DFT results

r2SCAN gives B2 AlRh (remark: not checked against measurements) a λ of 0.116, an electron–phonon transport coupling parameter of 0.101 and an ω_log of 21.2 meV.
RPBE gives purple plague (Al2Au) [Fm-3m, #225] (remark: not checked against measurements) a λ of 0.362, an electron–phonon transport coupling parameter of 0.334 and an ω_log of 17.5 meV.